First-principles data

Q: What does PBEsol + transition-state theory with r2SCAN vibrations give for Si on Pd's site paired with one Pd vacancy in PdSi in Pnma (remark: the same calculation in r2SCAN missed its lab check on diffusion in compounds; a lower path may exist)?
A: The base-10 logarithm of the a-axis defect diffusivity in cm²/s at 300 °C is -20.7.

Task: estimate the r2SCAN + transition-state theory with r2SCAN vibrations result for Ta–Si vacancy pair in tantalum disilicide (TaSi2) in P6_222 (remark: this method missed its lab check on diffusion in compounds; a lower path may exist).
Answer: base-10 logarithm of the c-axis defect diffusivity in cm²/s at 300 °C -28.3